formula & case & functional & remark & result \\
\hline
carbon on the oxygen site with added hydrogen near the interface of a-SiO$_{2}$ on a-InGaZnO$_{4}$ & a-SiO$_{2}$ side of interface 1, d = 1.2 Å & TASK & one site in one model; a metastable level in HSE06; the passivant doesn't stay bonded at the defect; a nearby site is lower; a lower state of another sort isn't counted; includes a wider rearrangement of the stack; an unsure charge correction; its depth differs with its charge; the same calculation in HSE06 missed its lab check & ε(+3/+2) − E$_{VBM}$, a-InGaZnO$_{4}$ 2.14 eV \\
O_i near the a-Al$_{2}$O$_{3}$/a-InGaZnO$_{4}$ interface & 4.4 Å deep in the amorphous InGaZnO$_{4}$ measured from interface #1, number of bonds: 2 to O for charge +2 e, 2 to Ga and 1 to Zn for charge -2 e & DFT-HSE06 & one site in one model; a metastable level; the glass itself may hold the carrier; the defect moves or rebonds away from this site; its depth differs with its charge; this method missed its lab check & ε(+1/0) − E$_{VBM}$, a-InGaZnO$_{4}$ 0.77 eV; conduction band minimum of amorphous InGaZnO$_{4}$ minus the (+1/0) charge transition level 1.85 eV; ε(+1/0) − E$_{VBM}$, a-Al$_{2}$O$_{3}$ 0.36 eV; conduction band minimum of amorphous Al$_{2}$O$_{3}$ minus the (+1/0) charge transition level 5.08 eV \\